DFT results

bare InP(110), O atom (bonded to P of the surface) of reacted N2O (split into N2 (with no bond to the surface) and O (on P)), coverage 0.68 per nm²; r²SCAN ΔSCF on r²SCAN+rVV10 geometries (remark: not checked against measurements; other products may be lower); chemical shift ΔE_b of the oxygen 1s binding energy relative to oxygen bonded to nitrogen in N2O vapour: -7.73 eV; initial-state contribution to the oxygen 1s chemical shift from oxygen bonded to nitrogen in N2O vapour: -3.77 eV; final-state effect on the O 1s core-electron binding energy shift from O bonded to N in gaseous N2O: -3.96 eV
amorphous oxide with a metal composition of In:Ga:Zn = 5:1:3, O atom (neighbours Ga at 1.89 Å (which has 5 O), In at 2.11 Å (4 O), In at 2.42 Å (6 O), In at 2.61 Å (6 O); 2.82 Å from the defect) at an O vacancy with one H 2.5 Å away (charge -1; as H on metal; the missing O was bonded to 2 In, 1 Ga and 1 Zn; the metals nearest to the vacant site are In at 1.8 Å, In at 1.9 Å, In at 2.7 Å, In at 3.3 Å and Ga at 3.6 Å); LAK ΔSCF on r²SCAN geometries (remark: not checked against measurements; a learned potential made the glass; it may ionize in a larger cell; metals trap two of the electrons, and in HSE06 such forms are almost never as stable as charge +1; without the cell's charged background, about 0.2 eV higher per unit of positive charge); oxygen 1s core-level binding energy minus its mean value in the film without defects: -1.14 eV
amorphous oxide with a metal composition of In:Ga:Zn = 1:3:2, O atom (neighbours Ga at 1.84 Å (which has 4 O), Ga at 1.90 Å (5 O), In at 2.11 Å (5 O); 2.9 Å from the defect) at an O vacancy (charge +2; the missing O was bonded to 2 Ga and 1 Zn; nearest metals Ga at 1.9 Å, Zn at 2.6 Å, Ga at 2.6 Å, Ga at 3.3 Å and Zn at 3.4 Å); LAK ΔSCF on r²SCAN geometries (remark: not checked against measurements; a learned potential made the glass; without the cell's charged background, about 0.2 eV higher per unit of positive charge); oxygen 1s core-level binding energy minus its mean value in the film without defects: 0.11 eV
amorphous ternary oxide containing indium and zinc in a mole ratio of 1 to 2, O atom (neighbours Zn at 1.98 Å (which has 4 O), In at 2.18 Å (5 O), In at 2.23 Å (6 O), Zn at 2.24 Å (3 O); 3.2 Å from the defect) at an O vacancy (charge 0; the missing O was bonded to 3 Zn; nearest metals Zn at 1.5 Å, Zn at 1.7 Å, Zn at 1.7 Å, Zn at 2.9 Å and Zn at 3.2 Å); LAK ΔSCF on r²SCAN geometries (remark: not checked against measurements; a learned potential made the glass); oxygen 1s core-level binding energy minus its mean value in the film without defects: -0.10 eV
amorphous ternary oxide containing indium and gallium in a mole ratio of 1 to 1, O atom (neighbours Ga at 1.79 Å (which has 4 O), In at 2.11 Å (5 O), In at 2.12 Å (6 O)), pristine, quenched model 5; HSE06 ΔSCF on r²SCAN geometries (remark: not checked against measurements; a learned potential made the glass); oxygen 1s core-level binding energy minus its mean value in the film without defects: -0.13 eV
C-type Y2O3, Ge_Y–Si_Y, charge +2, on the Y site with 6 O at 2.25 to 2.33 Å, atom: O with 1 Ge at 1.78 Å and 2 Y at 2.36 to 2.39 Å, 1.8 Å from the defect; PBEsol ΔSCF on r²SCAN geometries (remark: such values missed their lab check); O 1s core-level shift relative to the perfect crystal: 1.01 eV
α-cristobalite SiO2 (101) with silanol number α_OH = 4.9 nm⁻² (single silanols), O atom (in C4H10InO3; bonded to O and In; accepting an H bond from O) of the adsorbed product of the step O-InEt2* + O3 → O-InEt(OOOEt)* (earlier: InEt3 binds at O-H and loses Et as C2H6), adsorbed at an areal density of 0.61/nm²; r²SCAN ΔSCF on r²SCAN+rVV10 geometries (remark: not checked against measurements; the product may have lower forms); ΔBE(O 1s) vs. O bonded to O in O3(g): -3.97 eV; O 1s XPS shift, initial-state part (ref. O bonded to O in O3 gas): -1.94 eV; final-state contribution to the O 1s core-level shift relative to O bonded to O in gas-phase O3: -2.03 eV
amorphous oxide with a metal composition of In:Ga:Zn = 2:3:1, O atom (neighbours Zn at 1.93 Å (which has 4 O), In at 2.08 Å (4 O), In at 2.10 Å (5 O); 2.38 Å from the defect) at an O vacancy holding two H (charge 0; as two H on metals; the missing O was bonded to 2 In and 1 Ga; nearest metals Ga at 1.8 Å, In at 2.1 Å, In at 2.5 Å, Ga at 3.0 Å and Zn at 3.0 Å); HSE06 ΔSCF on r²SCAN geometries (remark: not checked against measurements; a learned potential made the glass); oxygen 1s core-level binding energy minus its mean value in the film without defects: 0.00 eV
amorphous oxide with a metal composition of In:Ga:Zn = 3:1:1, O atom (neighbours Ga at 1.85 Å (which has 4 O), Ga at 1.88 Å (5 O), Ga at 1.99 Å (5 O)), pristine, quenched model 7; LAK ΔSCF on r²SCAN geometries (remark: not checked against measurements; a learned potential made the glass); oxygen 1s core-level binding energy minus its mean value in the film without defects: 0.26 eV
a-Ga2O3, O atom (of a hydroxyl; neighbours Ga at 1.91 Å (which has 5 O), Ga at 1.98 Å (6 O); H at 0.968 Å; 0.97 Å from the defect) at interstitial H (charge -1; as a hydroxyl; nearest metals Ga at 2.4 Å, Ga at 2.6 Å, Ga at 2.8 Å, Ga at 2.8 Å and Ga at 2.9 Å); HSE06 ΔSCF on r²SCAN geometries (remark: a learned potential made the glass; metals trap two of the electrons; without the cell's charged background, about 0.2 eV higher per unit of positive charge); oxygen 1s core-level binding energy minus its mean value in the film without defects: 1.25 eV
amorphous ternary oxide containing indium and gallium in a mole ratio of 1 to 2, O atom (of a hydroxyl; neighbours Ga at 1.95 Å (which has 5 O), In at 2.21 Å (5 O); H at 0.985 Å; 0.98 Å from the defect) at interstitial H (charge -1; as a hydroxyl; nearest metals Ga at 2.4 Å, Ga at 2.6 Å, In at 2.6 Å, Ga at 2.7 Å and In at 3.0 Å); r²SCAN ΔSCF (remark: a learned potential made the glass; metals trap two of the electrons, and in HSE06 such forms are almost never as stable as charge +1; without the cell's charged background, about 0.2 eV higher per unit of positive charge); oxygen 1s core-level binding energy minus its mean value in the film without defects: 0.67 eV
a-HfO2/a-InGaZn4O7 stack, O atom (bonded to 1 H at 0.99 Å, 1 Zn at 2.01 Å and 1 In at 2.10 Å; bonded to the added H; 5.0 Å into the amorphous InGaZn4O7 from the interface) at Hf on Zn's site with added H (charge +3; 3.5 Å into the amorphous InGaZn4O7 from the interface) in a stack; HSE06 ΔSCF (remark: atoms' shifts narrowly missed their lab check; one small model of the interface; includes a wider rearrangement of the stack); ΔBE (O 1s, same atom, with defect minus without): 1.55 eV
a-InGaZnO4 cooled at a rate of 3 × 10¹² K/s, O atom (neighbours Ga at 1.86 Å (which has 4 O), Ga at 1.89 Å (4 O), In at 2.17 Å (4 O); 2.4 Å from the defect) at an O vacancy (charge 0; the missing O was bonded to 2 In and 1 Ga; nearest metals In at 1.4 Å, In at 2.3 Å, Ga at 2.4 Å, In at 3.1 Å and Zn at 3.2 Å); r²SCAN ΔSCF (remark: not checked against measurements; a learned potential made the glass); oxygen 1s core-level binding energy minus its mean value in the film without defects: 0.34 eV
Hf0.5Zr0.5O2 (orthorhombic, (100) orientation) on SiO2 (amorphous), O atom (bonded to 1 Si at 1.62 Å, 1 Zr at 2.17 Å and 1 Hf at 2.45 Å; 2.9 Å from the defect's centre; 0.2 Å into the amorphous SiO2 from the interface) at an O vacancy with added Cl (charge +1; 0.6 Å into the orthorhombic Hf0.5Zr0.5O2 from the interface) in a stack; r²SCAN ΔSCF on HSE06 geometries (remark: atoms' shifts narrowly missed their lab check; one small model of the interface; the alloy is an ordered stand-in); ΔBE (O 1s, same atom, with defect minus without): 0.08 eV
non-crystalline HfO2 on top of a single WSe2 monolayer, O atom (bonded to 3 Hf at 2.08 to 2.21 Å; 3.9 Å from the defect's centre; 2.8 Å into the amorphous HfO2 from the interface) at an O vacancy (charge 0; 1.5 Å into the amorphous HfO2 from the interface) in a stack; HSE06 ΔSCF on HSE06+D3(BJ) geometries (remark: atoms' shifts narrowly missed their lab check; one small model of the interface); ΔBE (O 1s, same atom, with defect minus without): -0.11 eV
a-HfO2/a-In3GaZn2O8 stack, O atom (bonded to 2 Hf at 2.00 to 2.06 Å and 1 Zn at 2.01 Å; 1.0 Å from the defect's centre; 0.9 Å into the amorphous HfO2 from the interface) at an O vacancy (charge +2; 0.1 Å into the amorphous HfO2 from the interface) in a stack; PBEsol ΔSCF on HSE06 geometries (remark: atoms' shifts narrowly missed their lab check; one small model of the interface; includes a wider rearrangement of the stack; atoms move off their sites); ΔBE (O 1s, same atom, with defect minus without): 0.74 eV; initial-state component of the O 1s CLS vs. the same atom in the defect-free cell: 0.65 eV; final-state contribution to the O 1s core-level shift relative to the same atom without the defect: 0.09 eV